When GaN₂Sc in R3̄m (uniaxially strained by -2% along [0001]) is calculated with PET-OMat-S+D3(BJ) (machine-learned potential), the volume per atom is 10 Å^3/atom.

When InAl3N3P in Amm2 is calculated with r2SCAN meta-GGA, the volume per atom is 14 Å^3/atom.

When AsO₅Ta in P4/n is calculated with r2SCAN+D3(BJ)-ATM, the volume per atom is 12 Å^3/atom.

We ran PET-OMAD-S (machine-learned potential) on Cd3Pt4Ag in I4/mmm and found that its volume per atom is 16 Å^3/atom.